Calculated properties

We ran HSE06-D3(BJ)//r2SCAN+rVV10 on the reaction [C2H5S]* + Hf(NMe2)4 → NMe2* + [C2H5S]Hf(NMe2)3 (Hf(NMe2)4 = tetrakis(dimethylamido)hafnium) at a full inhibitor layer of ethanethiol (bound by EtSH + OH* → C2H5S* + H2O; 3.3 per nm²), less one molecule per cell, on OH-terminated amorphous HfO₂ (6.7 OH nm⁻²) (surface cell area 1.19 nm²) (remark: not checked against measurements; in the adsorbed product the ligand only bridges to the surface; one patch of a glass that a learned potential made) and found that its reaction energy from the separated reactants to the adsorbed products is -1.13 eV.

We ran rev-vdW-DF2 on the reaction OH* → H* + O* on Si-terminated PtSi(011) (axes b < a < c) (remark: not checked against measurements; the surface itself rearranges) and found that its reaction energy relative to isolated adsorbed species, without coadsorbate interactions is 0.42 eV.

We ran rev-vdW-DF2 on the dissociation of SiClI₂* into SiI₂* and Cl* on the Si-terminated TiSi(210) surface (lattice parameters b < c < a) (remark: not checked against measurements; a bond is so stretched that an adsorbate may be little more than its pieces) and found that its reaction energy relative to isolated adsorbed species, without coadsorbate interactions is -0.24 eV.

When the surface reaction CH₃CCCCH₃(ads) + O(ads) → CH₃CCCCH₂(ads) + OH(ads) on Mo(110) is calculated with rev-vdW-DF2 (remark: not checked against measurements), the reaction energy relative to isolated adsorbed species, without coadsorbate interactions is 1.01 eV.

We ran HSE06-D3(BJ)//r2SCAN+rVV10 with a ωB97M-V cluster correction on the etch step (*Si)2SiCl2 → the surface without it + SiCl2(g) (SiCl2 leaving; once the site has reacted with 1 HCl) on Si(100)-(2×1), with one Cl on each dimer atom (1.18 nm² cell) (remark: r2SCAN+rVV10 missed its lab check on desorption; includes the strain of a crowded layer) and found that its overall reaction energy to the desorbed products is 2.93 eV and its desorption energy of the product molecule is 0.66 eV.

When the reaction H2* → 2 H* on Ru(0001) precovered with 1.3 PhEt per nm² (1.59 nm² cell, PhEt: ethylbenzene) is calculated with r2SCAN+rVV10//rev-vdW-DF2 (remark: not checked against measurements), the reaction energy relative to isolated adsorbed species, without coadsorbate interactions is -0.73 eV.

We ran RPBE//r2SCAN+rVV10 on the reaction H* + H* → H2(g) (recombinative desorption) at the two atoms of one dimer (Si-H and Si-H) on otherwise adsorbate-free Si₀.₅Ge₀.₅(001)-2×1 (2.46 nm² supercell) (remark: not checked against measurements; one random arrangement of the alloy) and found that its reaction energy ΔEr to the isolated products is 1.57 eV, its reaction energy to the adsorbed products, before desorption is 1.60 eV and its desorption energy E_des (gaseous product) is -0.02 eV.

We ran RPBE//rev-vdW-DF2 on Ta(CH₃)₃Cl* + AlH₃Cl* -> TaH(CH₃)₃Cl* + AlH₂Cl* on Al-terminated Al₃Ta (110) (remark: this method puts whole depositions too far uphill) and found that its reaction energy relative to isolated adsorbed species, without coadsorbate interactions is -0.12 eV.

We ran HSE06-D3(BJ)//r2SCAN+rVV10 on the reaction O-H* + HfCl4 → O-HfCl3* + HCl at a full inhibitor layer of butanethiol (bound by BuSH + OH* → C4H9S* + H2O; 5.7 per nm²), less one molecule per cell, on OH-covered wurtzite CoO(0001) (5.7 bridging OH/nm²) as a model for the native oxide on Co (surface cell area 1.40 nm²) (remark: not checked against measurements) and found that its reaction energy including product desorption, relative to the separated reactants is -0.20 eV.

When the surface reaction cyclo[C(CH₂CH₃)(SiI₃)CHCHCHCH]* → cyclo[C(CH₂CH₃)(SiI₂)CHCHCHCH]* + I* over the Si-terminated (111) plane of NiSi₂ is calculated with rev-vdW-DF2 (remark: not checked against measurements), the reaction energy relative to isolated adsorbed species, without coadsorbate interactions is -1.21 eV.

When AlFI(a) → AlF(a) + I(a) on RhAl(110)-Al/Rh is calculated with optB88-vdW//rev-vdW-DF2 (remark: this method puts whole depositions too far uphill; a pose with a barely broken bond is lower), the reaction energy relative to isolated adsorbed species, without coadsorbate interactions is -0.56 eV.

When the reaction Ti(CH3C(CH2)CH3)CpCl2* → TiCpCl2* + CH3C(CH2)CH3* on Al-terminated γ-TiAl(110) is calculated with rev-vdW-DF2 (remark: this method puts whole depositions too far uphill), the reaction energy relative to isolated adsorbed species, without coadsorbate interactions is -1.04 eV.

When the reaction Al-O + HBr → Al-Br + H-O of one molecule with one Al-O bond in amorphous Al₂O₃ network (lowest value found among bonds of this type) is calculated with r2SCAN on r2SCAN+rVV10 geometries (remark: the same calculation in r2SCAN+rVV10 missed its lab check on reaction energies; a learned potential made the glass; the search is unsure in glasses with a metal; the attacked bond doesn't fully break), the E(product) − E(empty glass) − E(free molecule) is 0.12 eV.

When the reaction CH3NH2* → CH3* + NH2* on Ni(111) is calculated with RPBE//rev-vdW-DF2 (remark: not checked against measurements), the reaction energy relative to isolated adsorbed species, without coadsorbate interactions is 0.31 eV.

We ran optB88-vdW//rev-vdW-DF2 on the reaction Zr(CH3)* → Zr* + CH3* on Si-terminated ZrSi2(021) (axes c < a < b) (remark: this method puts whole depositions too far uphill) and found that its reaction energy relative to isolated adsorbed species, without coadsorbate interactions is -0.42 eV.

We ran optB88-vdW//r2SCAN+rVV10 on the reaction Hacac → C5H7O2* + H* (Hacac = acetylacetone (enol)) on AlN(0001) with a mixed 3:1 NH₂:NH₃ termination, one group on every top Al atom (surface cell area 1.00 nm²) (remark: not checked against measurements; the polar slab has an unscreened field) and found that its reaction energy from the separated reactants to the adsorbed products is -0.66 eV.